First-principles data

LaPd4Sn2 in P42/mnm by PBEsol -> density of states within about 0.4 eV of the Fermi level 0.576 states/eV per atom, shear modulus (Hill average) 37.96 GPa, Young's modulus (Hill average) 103.5 GPa, elastic constant C11 141.8 GPa, elastic constant C12 109.1 GPa, elastic constant C13 115.7 GPa
Hf1 Te4 Ti1 in Imma, No. 74, In replacing Hf, 1 in 4 by r²SCAN+SOC -> density of states within about 0.4 eV of the Fermi level 0.360 states/eV per atom
Hf5 Pd1 Sb1 Ti1 in Pmm2, No. 25 by LAK -> density of states within about 0.4 eV of the Fermi level 0.894 states/eV per atom
AgCuGa4 in P4/mmm, Pb substituting for Ag, 1 in 4 by r²SCAN+rVV10 -> density of states within about 0.4 eV of the Fermi level 0.278 states/eV per atom
CuPSe in Pnma by r²SCAN-L -> density of states within about 0.4 eV of the Fermi level 0.196 states/eV per atom
Ge3 Hf3 Ti2 Zr1 in Amm2, No. 38 by PBEsol -> density of states within about 0.4 eV of the Fermi level 0.648 states/eV per atom, energy of mixing from HfTiGe and HfZrGe in the P-62m structure 11.50 meV/atom
SrCuGe in P4/nmm, Li substituting for Cu, 1 in 8 by HSE06 -> density of states within about 0.4 eV of the Fermi level 0.406 states/eV per atom
Ir5 La2 Ni5 in Pmmm, No. 47, Pt replacing Ir (next to 4 Ir and 4 Ni), 1 in 10 by HSE06 -> density of states within about 0.4 eV of the Fermi level 0.550 states/eV per atom
Co2 Fe1 Mn1 in I-4m2, No. 119, Ni replacing Co (site 2 of 2), 25% Ni by HSE06 (remark: doubtful: the cell isn't fully relaxed) -> density of states within about 0.4 eV of the Fermi level 0.369 states/eV per atom, spin polarisation near the Fermi level -36.50 %, net spin moment of the cell 21.51 μB, largest spin moment on one atom 4.112 μB
B1 Ca1 Pd1 Pt3 in P6/mmm, No. 191, Sr replacing Ca (18-fold site), 25% Sr by HISS -> density of states within about 0.4 eV of the Fermi level 0.323 states/eV per atom
Al4 Ba2 Ga3 Ge1 in P-4m2, No. 115, Bi replacing Ge, 1 in 4 by HSE06 -> density of states within about 0.4 eV of the Fermi level 0.215 states/eV per atom
Ni1 Sc1 Si3 in Cmmm, No. 65 by HSE06 -> density of states within about 0.4 eV of the Fermi level 0.199 states/eV per atom